fully NH-covered TiN(111), with NH on the N sites that continue the bulk lattice, surface Ti atom (bonded to 3 N, and to 2 F of the adsorbate; 1.0 Å above the adsorbate-free surface's top heavy atom) beside reacted XeF2 (split into Xe (with no bond to the surface) and 2 × F (on Ti)), surface coverage 1.08 nm⁻² by PBEsol ΔSCF on r²SCAN+rVV10 geometries (remark: its lab check passed, but had no case like this; an idealized termination; its calibration, in a metal, may not carry over; other products may be lower) → core-level Ti 2p3/2 binding energy (from the Fermi level, calibrated to one measured line) 456.05 eV
bare C54-TiSi2(001), surface Ti atom (bonded to 7 Si, and to O of the adsorbate; level with the adsorbate-free surface's top heavy atom) beside intact adsorbed HCHO, coverage 0.64 per nm² by RPBE ΔSCF on r²SCAN+rVV10 geometries (remark: its lab check passed, but had no case like this; the thin slab distorts; the surface is metastable, as it has a lower form; its calibration, in a metal, may not carry over) → core-level Ti 2p3/2 binding energy (from the Fermi level, calibrated to one measured line) 453.93 eV